Calculated properties

o-LuMnO<sub>3</sub>, Pb<sub>Mn</sub> defect, with 25% lead / DFT-r2SCAN / cell spin magnetic moment 11 μ_B / maximum spin magnetic moment on a single atom 3.332 μ_B
NiB<sub>4</sub>O<sub>7</sub> in Cmcm, orthorhombic, Al<sub>B</sub> defect (site 2 of 2), site fraction 1/16 / DFT-r2SCAN / cell spin magnetic moment 8 μ_B / maximum spin magnetic moment on a single atom 1.708 μ_B
Si3C in R3, B substituting for C (site 3 of 3), 1 in 12 / DFT-r2SCAN (remark: doubtful) / cell spin magnetic moment 0.500 μ_B / maximum spin magnetic moment on a single atom 0.033 μ_B
MgAl<sub>2</sub>O<sub>4</sub> spinel, Pt<sub>Mg</sub> defect, site fraction 1/8 / r2SCAN+rVV10 / cell spin magnetic moment 2 μ_B / maximum spin magnetic moment on a single atom 1.122 μ_B
Ga<sub>2</sub>Al<sub>5</sub>N<sub>7</sub> in Imm2, orthorhombic, O<sub>N</sub> defect (site 2 of 4), with 7.14% oxygen / optB86b-vdW (remark: doubtful: the moment doesn't fit the electron count, so bands are partly filled on this k-mesh) / cell spin magnetic moment 0.720 μ_B / maximum spin magnetic moment on a single atom 0.024 μ_B
MgHgS2 in I-42d, neutral Hg vacancy, 40-atom cell / SOGGA (remark: doubtful: the moment doesn't fit the electron count, so bands are partly filled on this k-mesh) / cell spin magnetic moment 1.852 μ_B / maximum spin magnetic moment on a single atom 0.164 μ_B
KNiRhCl<sub>6</sub> in P312, trigonal, Ni<sub>i</sub> (q = 0) defect, supercell of 27 atoms / DFT-PBEsol / cell spin magnetic moment 6.001 μ_B / maximum spin magnetic moment on a single atom 1.361 μ_B
Na5CuO2S in P4/mmm, Mg substituting for Cu, 1 in 4 / DFT-PBEsol / cell spin magnetic moment 0.926 μ_B / maximum spin magnetic moment on a single atom 0.036 μ_B
K<sub>2</sub>VCl<sub>3</sub>F in Immm, orthorhombic, S<sub>Cl</sub> defect (next to 1 V), site fraction 1/15 / DFT-PBEsol (remark: not the ground state) / cell spin magnetic moment 14 μ_B / maximum spin magnetic moment on a single atom 2.204 μ_B
Ga<sub>6</sub>N<sub>2</sub>P<sub>3</sub>As in P3m1, trigonal, Te<sub>As</sub> defect, site fraction 1/4 / DFT-PBEsol (remark: doubtful: the moment doesn't fit the electron count, so bands are partly filled on this k-mesh) / cell spin magnetic moment 0.550 μ_B / maximum spin magnetic moment on a single atom 0.034 μ_B
1:2 ordered perovskite Ba<sub>3</sub>CoTa<sub>2</sub>O<sub>9</sub>, W<sub>Ta</sub> defect, site fraction 1/4 / PBEsol+U / cell spin magnetic moment 5 μ_B / maximum spin magnetic moment on a single atom 2.537 μ_B
LiSrCrF<sub>6</sub> in P312, trigonal, Sr<sub>i</sub> (q = 0) defect, supercell of 27 atoms / MS-B86bl / cell spin magnetic moment 11 μ_B / maximum spin magnetic moment on a single atom 3.742 μ_B